tetragonal LaNaSe4 (P4/nbm), (001) face
functional: r²SCAN+rVV10
remark: may be polar
surface energy: 0.81 J m-2

trigonal Ga3AgScTb (P3m1), (01-13) face
functional: r²SCAN
surface energy: 1.30 J m-2

CaUPt2Ge2 (Pmn21), (010) surface
functional: r²SCAN
surface energy: 1.31 J m-2

Ni7Cu5 (Pmm2), (011) surface
functional: r²SCAN
surface energy: 2.02 J m-2

orthorhombic SnClF (Pnma), (012) face
functional: r²SCAN+rVV10
surface energy: 0.27 J m-2

tetragonal In3AuPd4 (P4/mmm), (112) face
functional: r²SCAN+rVV10
surface energy: 1.27 J m-2

gahnite (Al2ZnO4), (100) face
functional: r²SCAN
remark: may be polar
surface energy: 2.29 J m-2

monoclinic Cd3NaRbO4 (Cm), (010) face
functional: r²SCAN
surface energy: 0.75 J m-2

CuIn2Se4 (I-4), (211) surface
functional: r²SCAN+rVV10
remark: perhaps lowered by a distortion
surface energy: 0.49 J m-2

Ni4Nb2O9 (P-3c1), (11-26) surface
functional: r²SCAN+U
surface energy: 1.26 J m-2

orthorhombic InCuTeS (I212121), (012) face
functional: r²SCAN+rVV10
surface energy: 0.51 J m-2

orthorhombic Cd3SrO4 (Imm2), (101) face
functional: r²SCAN
surface energy: 0.69 J m-2

tetragonal BaS3 (P-421m), (101) face
functional: r²SCAN+rVV10
surface energy: 0.51 J m-2

Ag2SiS3 (Cc), (010) surface
functional: r²SCAN
surface energy: 0.40 J m-2

orthorhombic WNbB3 (Cmcm), (170) face
functional: r²SCAN
surface energy: 2.25 J m-2

Dy2Cr2Fe12Al3 (R-3m), (01-15) surface
functional: r²SCAN
surface energy: 1.89 J m-2

tetragonal InAg8 (I4/mmm), (110) face
functional: r²SCAN
surface energy: 0.92 J m-2

NaLi2Ag2 (P4/mmm), (001) surface
functional: r²SCAN
surface energy: 0.54 J m-2

Zr3TiSn4O12 (Pm), (021) surface
functional: r²SCAN
remark: may be polar
surface energy: 1.34 J m-2

orthorhombic InS (Pnnm), (110) surface
functional: r²SCAN+rVV10
remark: perhaps lowered by a distortion
surface energy: 0.66 J m-2

monoclinic TaZrO4 (P21/c), (11-1) face
functional: r²SCAN+rVV10
surface energy: 1.10 J m-2

hexagonal Cu5Si (P-62m), (10-10) face
functional: r²SCAN
surface energy: 1.51 J m-2

Y7Cu2Te2 (Imm2), (011) surface
functional: r²SCAN+rVV10
surface energy: 0.95 J m-2

TiTa2Mo (F-43m), (331) surface
functional: r²SCAN
surface energy: 2.56 J m-2

TmVO3 (Pnma), (100) surface
functional: r²SCAN
surface energy: 1.59 J m-2

BaMgO2 (P3121), (10-12) surface
functional: r²SCAN
surface energy: 1.10 J m-2

orthorhombic Be3Co2 (Cmcm), (021) face
functional: r²SCAN
surface energy: 2.49 J m-2

monoclinic AlICl2 (C2/m), (110) face, another cut
functional: r²SCAN+rVV10
remark: perhaps lowered by a distortion
surface energy: 0.18 J m-2

ErBi2O4I (P4/mmm), (001) surface
functional: r²SCAN+rVV10
surface energy: 0.44 J m-2

hexagonal Ti3Mg2O8 (P63mc), (10-10) face
functional: r²SCAN+U
surface energy: 1.32 J m-2

Hf3SiC2 (P63/mmc), (10-11) surface
functional: r²SCAN+rVV10
surface energy: 2.59 J m-2

orthorhombic Hf3YN4 (Cmmm), (100) face
functional: GGA-PBEsol
surface energy: 1.56 J m-2